Crystal & Symmetry & Method & Result \\
\hline
B27 SiTi (110) surface & - & DFT (r2SCAN) & surface energy 1.9 J/m2 \\
Be2PoTe & Pmc2_1 & r²SCAN+rVV10 & formation energy -0.3 eV/atom \\